A neutral Ga vacancy (site 1 of 2) in Al₃Ga₂As₅ in #1 (30-atom cell, from the pure elements) was studied in PBEsol, where its formation energy equals 3.40 eV. a (112̄0)-oriented Zn₄MgSSe₄ surface in #160 (6.1 Å film) was studied in PBE, where its surface energy per unit area equals 0.36 J/m^2. NbZrN₂ in #187 was studied in SCAN, where its N(E) within ~0.4 eV of EF equals 0.379 states/eV per atom. Within vdW-DF, a (100)-oriented PdCo₂ surface in #71 (3.9 Å film) is found to have a net magnetic moment μ of 1.37 μB per atom. Within LDA, Ga₃PAsSb in #156 is found to have a N(E) within ~0.2 eV of EF of 0.033 states/eV per atom. W2MoGeSi5 in Cm was studied in r2SCAN, where its shortest interatomic distance d_min equals 2.575 angstrom. Within rSCAN, As substituting for O in KTaO3 in Pm-3m (1 in 24) is found to have a net spin magnetisation per cell of 1 μ_B and a largest atomic spin magnetic moment of 0.405 μ_B. The (001) surface of rock-salt InN in Fm-3m (20.9 Å film) was studied in PBE, where its calculated band-gap energy equals 0.00 eV. Experimentally, bulk InN (P63mc) has a band gap of 0.67 eV. Within r2SCAN, NbTi₄C₂N₃ in #160 is found to have a lattice constant a of 3.050 angstrom and a cell length c of 37.36 angstrom. TiGeAs2O in P21 was studied in MACE-MPA-0 (machine-learned potential) (remark: doubtful: it relaxed to a cell whose proportions differ from the given one's by over 8%), where its formation enthalpy equals -0.78 eV/atom. A (101) slab of BiSc₂O₄Br (about 7 Å thick (on the ordered crystal's own axes), with Se for the outermost O) was studied in PBEsol, where its mean distance to the closest neighbouring atom equals 2.134 angstrom, its thickness t measured between outermost atomic centres equals 8.849 angstrom and its distance from a substituted site to the nearest host atom in the film equals 2.533 angstrom. A neutral Bi vacancy in Bi₃Na in #194 (24-atom cell) was studied in rev-vdW-DF2, where its N(E) within ~0.4 eV of EF equals 0.445 states/eV per atom. Sn₃GeO₈ in #47 was studied in r2SCAN, where its lattice constant a equals 3.133 angstrom, its lattice parameter b equals 6.596 angstrom and its cell length c equals 6.662 angstrom. Bi incorporated on the S sublattice in MoWSSe₃ in #156 (1 in 4) was studied in PBE+D3(BJ), where its ΔE_sub equals 2.53 eV. Th2Al5Pt in Amm2 was studied in MACE-MPA-0 (machine-learned potential), where its incompressibility equals 95 GPa. Within PBEsol, a (100)-oriented TiHfN surface in #31 (7.8 Å film) is found to have a N(E) within ~0.2 eV of EF of 0.816 states/eV per atom.